formula & symmetry & case & functional & minimum principal value of the onsite force-constant tensor Φii of the cobalt atom [eV/Å²] & Co self-force constant in the principal direction of intermediate stiffness [eV/Å²] & on-site IFC of Co (stiffest axis) [eV/Å²] \\
\hline
4H-SiC & P63mc & cobalt at the silicon position (Co_{Si}), 4H, Si(h) site, q = +1 & r2SCAN & 21.4 & 21.4 & 21.5 \\